First-principles data

Within DFT-PBEsol, Pb at the Ni position (Pb_Ni) in nickel(II) oxide in #166 (1 out of 14) is found to have a M_tot per cell of 2 μB and a largest atomic spin magnetic moment of 1.333 μB.

Within BEEF-vdW, Mn2Fe2Co in #8 (remark: doubtful) is found to have an average DOS within approximately ±0.4 eV of the Fermi level of 1.375 states/eV per atom, a spin polarization P close to the Fermi level of 1.82 % and a largest atomic spin magnetic moment of 2.101 μB.

Sc3Pt2In in P4/mmm was studied in SG4, where its average DOS within approximately ±0.2 eV of the Fermi level equals 0.697 states/eV per atom.

the AuCu3In(001) surface in #74 (12.7 Å thin film) was studied in DFT-r2SCAN, where its workfunction equals 4.26 eV.